{"compound": "Pt₂CoMg", "space_group": "No. 123", "method": "r2SCAN meta-GGA", "electronic density of states N(EF) with SO coupling [per eV per atom]": 0.40}
{"compound": "YMgFe", "space_group": "C2/m", "method": "r2SCAN + spin-orbit coupling", "orbital contribution to the Y magnetic moment with spins oriented along [−0.36 0 1] [Bohr magnetons]": -0.003, "orbital contribution to the Fe magnetic moment with spins oriented along [−0.36 0 1] [Bohr magnetons]": 0.054, "m_orb(Y) for M ∥ b [Bohr magnetons]": -0.009, "m_orb(Fe) for M ∥ b [Bohr magnetons]": 0.052}
{"compound": "InAuPtMg", "space_group": "No. 99", "system": "Au-197 Moessbauer spectrometry", "method": "r2SCAN meta-GGA", "Mössbauer quadrupole splitting of gold [mm/s]": -1.04, "Au-site Vzz [×10²¹ V/m²]": -9.84, "asymmetry parameter of the electric field gradient at Au": 0.00}
{"compound": "NiCuAgF₆", "space_group": "No. 163", "system": "T = 300 K", "method": "r2SCAN+U", "κL along a in a single 100 nm grain [W m⁻¹ K⁻¹]": 2.8, "b-axis lattice thermal conductivity of a single 100 nm grain [W m⁻¹ K⁻¹]": 2.8, "c-axis lattice thermal conductivity of a single 100 nm grain [W m⁻¹ K⁻¹]": 1.4}